{"compound": "Ag2Zn3", "space_group": "I4/mmm", "method": "r²SCAN", "ΔHf [eV/atom]": -0.02}
{"compound": "Y2MgAg3", "space_group": "P-3m1", "method": "r²SCAN", "ΔHf [eV/atom]": -0.29}
{"compound": "rhombohedral Np3Se8Tl4Y", "space_group": "R-3m", "method": "r2SCAN+rVV10", "ΔHf [eV/atom]": -1.43}
{"compound": "tetragonal CeLiOSb", "space_group": "P4/nmm", "method": "r²SCAN", "ΔHf [eV/atom]": -2.04}
{"compound": "triclinic C20H30MnN16O4S2", "space_group": "P-1", "method": "r2SCAN+rVV10", "ΔHf [eV/atom]": -0.10}
{"compound": "monoclinic CeCrK2Se4", "space_group": "P2/m", "method": "r2SCAN+rVV10", "ΔHf [eV/atom]": -1.49}
{"compound": "hexagonal Ba2CuRhSb2", "space_group": "P-6m2", "method": "r2SCAN+rVV10", "ΔHf [eV/atom]": -0.81}
{"compound": "monoclinic Ba3Ca7", "space_group": "C2/m", "method": "r²SCAN", "ΔHf [eV/atom]": 0.03}